Computed values

At the DFT (r2SCAN) level, Ag diffusion via vacancies in tetragonal N2 Ta1 Ti1 in I41/amd (ordered alloy, substitutional on the N site, paired with a N vacancy) shows a Bader charge of Ag (at the transition state) of -0.87 e, a magnetic moment of Ag (at the transition state) of 0 μB, a relaxation volume (at the transition state) of 19.8 Å³, a shortest Ag-N distance (at the transition state) of 2.36 Å, a shortest Ag-Ti distance (at the transition state) of 2.36 Å and a shortest Ag-Ta distance (at the transition state) of 2.46 Å. According to DFT (r2SCAN), Ag diffusion via vacancies in tetragonal N3 Nb4 in I4/mmm (Nb-site substitutional–vacancy pair, vacancy also on the Nb site) has a Bader charge of Ag (in the lowest state) of -0.17 e, a magnetic moment of Ag (in the lowest state) of 0 μB, a relaxation volume (in the lowest state) of 0.6 Å³, a shortest Ag-N distance (in the lowest state) of 2.43 Å and a shortest Ag-Nb distance (in the lowest state) of 2.72 Å. At the DFT (r2SCAN) level, an additional atom of silver in hexagonal N1 V1 in P-6m2 (on a V site, having kicked out the V atom) shows a Bader charge of Ag of 0.35 e, a magnetic moment of Ag of 0 μB, a relaxation volume of 24.6 Å³, a shortest Ag-N distance of 1.98 Å and a shortest Ag-V distance of 2.18 Å. At the DFT (r2SCAN) level, interstitial Ag in amorphous Ru46W28N26 (largest-void insertion with ionic relaxation, mean of the per-site values) (remark: a learned potential made the glass) shows a Bader charge of Ag (at rest) of 0.04 e, a Bader volume of Ag (at rest) of 16.2 Å³, a magnetic moment of Ag (at rest) of 0 μB and a distance from Ag to its nearest atom (at rest) of 2.47 Å. According to DFT (r2SCAN), cleavage fracture on a (111) plane decorated with Ag_Rh substitutional defects in cubic Rh in Fm-3m (4.0 Ag atoms/nm² (1 per 4 primitive in-plane cells), charge-neutral supercell, cleavage plane between atomic layers 2.19 Å apart, Ag in the crystal prior to cleavage) (remark: r2SCAN probably overstates the clean faces' magnetism) has a Bader charge of Ag of 0.10 e, a shortest Ag-Rh distance of 2.687 Å and an expansion normal to the sheet of 0.08 Å. According to DFT (r2SCAN), an interstitial Ag atom in organosilicate glass (SiCOH) with CH3:Si = 1:1 (charge state -1, averaged over the lowest-energy site in each cell) (remark: the glass is a bond-switching model) has a Bader charge of Ag of 0.05 e and a net spin moment of 0.0 μB. According to DFT (r2SCAN), the V_S–Ag_Zn complex in zinc-blende ZnS (charge +1, atom: Ag with 3 S at 2.42 Å, part of the defect) has a Bader charge of Ag (ground state) of 0.34 e. According to DFT (r2SCAN), Ag_Si in orthorhombic Ni2 Si1 in Pnma has a Bader charge of Ag of -0.15 e, a magnetic moment of Ag of 0 μB, a relaxation volume of 7.0 Å³, a shortest Ag-Ni distance of 2.46 Å and a shortest Ag-Si distance of 3.00 Å. At the DFT (r2SCAN) level, interstitial Ag in amorphous W50Si20N30 (largest-void insertion with ionic relaxation, mean of the per-site values) (remark: a learned potential made the glass) shows a Bader charge of Ag (at rest) of -0.24 e, a Bader volume of Ag (at rest) of 16.3 Å³, a magnetic moment of Ag (at rest) of 0 μB and a distance from Ag to its nearest atom (at rest) of 2.44 Å.